DFT results

IrPdNi2Si4 (space group Pm) by SevenNet-0 (machine-learned potential) (remark: doubtful: it relaxed to a cell whose proportions differ from the given one's by over 8%; without LO-TO splitting) => highest zone-center phonon frequency 381 cm-1
tetragonal NbP (space group I41md), ε_biax = -0.8% in the (001) plane by GGA-PBEsol => volume 15.4 Å³/atom
Sc4YN5 (space group R-3m) by r²SCAN => hole mass (harmonic mean over directions) 0.355 m_e
tetragonal Fe4Mn (space group I4/mmm) by PET-OMat-S (machine-learned potential) => lowest optical phonon at the zone centre (negative if imaginary) 166.3 cm⁻¹